Simulation summary

[r²SCAN] amorphous InGaZnO4, O atom (bonded to 4 In; 3.62 Å from the defect) at an O vacancy (charge 0; the missing O was bonded to 3 In and 1 Ga; nearest metals In at 1.9 Å, In at 2.0 Å, In at 2.5 Å, Ga at 2.5 Å and Ga at 2.9 Å) (remark: such values missed their lab check; a learned potential made the glass): C_Q (e²qQ/h) of ¹⁷O = -1.83 MHz, EFG asymmetry parameter η = 0.55